Simulation summary

compound & case & functional & minimum H(molecule)–Ru(surface) distance [Å] & vertical position of the precursor's Hf atom relative to the topmost non-hydrogen atom of the unperturbed layer, positive above [Å] & sum of the Bader net atomic charges over the adsorbed molecule [e] \\
\hline
clean ruthenium (0001) surface & tetrakis(tert-butoxo)hafnium adsorbed on a full inhibitor layer of trimethoxy(propyl)silane (bound by Si(nPr)(OMe)3 → SiC6H15O3* + ½ H2; 1.9 per nm²), less one molecule per cell,, surface cell area 1.57 nm² & r²SCAN+rVV10 & 2.45 & 1.5 & -0.10 \\